Compound & System & Theory & Remark & A_iso(¹⁷⁷Hf) [MHz] & ¹⁷⁷Hf anisotropic hyperfine parameter b (A∥ = a + 2b) [MHz] \\
\hline
monoclinic hafnium oxide & Cu–In defect pair (Cu(i)–In(Hf)), charge -1, spin 1/2, about C1 symmetry, nucleus: Hf with 7 O at 2.07 to 2.28 Å and 1 Cu at 2.69 Å, 2.69 Å from the atom with the most spin & r2SCAN on HSE06 geometries & hardly checked against measurements for such a metal; this charge is never the stable one; the orbital term is left out, and may be large; the isotropic part lacks core polarization & -2.97 & 3.03 \\